We ran r2SCAN on Y6BiO12 in R-3, rhombohedral and found that its E above hull is 15 meV/atom, its cohesive energy (E_coh) is 6.46 eV/atom, its density is 5.86 g cm⁻³ and its ΔHf (incl. SOC) is -3.224 eV/atom.

When Sc3Au2Zn9 in Immm, orthorhombic is calculated with r2SCAN, the Drude plasma energy ħΩ_p is 4.44 eV, the root-mean-square Fermi velocity is 5.15 ×10⁵ m/s, the resistivity–mean free path product (ρλ) is 13.9 ×10⁻¹⁶ Ω m², the minimum unscreened plasma frequency is 3.78 eV, the highest plasma frequency ωp in any direction is 4.81 eV and the resistivity–mean free path product along the best axis is 11.9 ×10⁻¹⁶ Ω m².